DFT results

## ordered Hg0.8Zn0.2Se0.8Te0.2 (space group Imm2), (100) surface, 8.6 Å film
HSE06 results
theoretical band gap: 1.4 eV

## ordered Mg0.5Hg0.25Zn0.25S (space group R3m)
HSE06 results
theoretical widest gap near the Fermi level: 2.090 eV
theoretical gap between filled and empty levels: 2.090 eV

## YbFe2 (space group P6_3/mmc)
AM05 results
remark: 4f moments left out
density of states within about 0.4 eV of the Fermi level: 1.233 states/eV per atom
spin polarisation near the Fermi level: -28.67 %
largest spin moment on one atom: 1.775 μB

## Mg4Zn3CdS8 (space group P1)
PET-OMat-S (machine-learned potential) results
shear modulus (Hill average): 22.67 GPa
Young's modulus (Hill average): 60.29 GPa
highest zone-centre vibration of the computed cell: 349.5 cm⁻¹
energy of mixing from MgCdS2 and MgZnS2 in the Cm structure: 2.535 meV/atom
Poisson's ratio (Hill average): 0.330
longitudinal speed of sound in a polycrystal: 5.390 km/s